Computed values

Q: What does RPBE//rev-vdW-DF2 give for MoF₆* + Si(CH₃)₃* → MoF₅* + SiF(CH₃)₃* on Mo(110) (remark: an adsorbed state has a lower form, perhaps behind a barrier; a lower minimum lies just before the saddle; only an estimate, as no saddle converged; further bonds break past the saddle)?
A: The energy barrier measured from the isolated adsorbed reactants is 0.13 eV.

Task: estimate the rev-vdW-DF2 result for the band of the scissor of CH2 bonded to C and Zn (one mode per cell) at the reacting site after the step ZnEt2 → ZnEt* + Et* on clean Ru(0001) surface (in-plane cell area of 1.0 nm²) (remark: such values missed their lab check in r2SCAN+rVV10; the product may have lower forms).
Answer: harmonic frequency ω 1396 cm^-1